Simulation summary

Task: estimate the optB88-vdW//rev-vdW-DF2 result for Al(N(CH3)2)3 adsorbed on Al/Ni-terminated NiAl(110) precovered with 8.5 CO per nm² (1.64 nm² cell) (remark: the same calculation in rev-vdW-DF2 missed its lab check on clean surfaces).
Answer: adsorption energy (negative if bound) -0.94 eV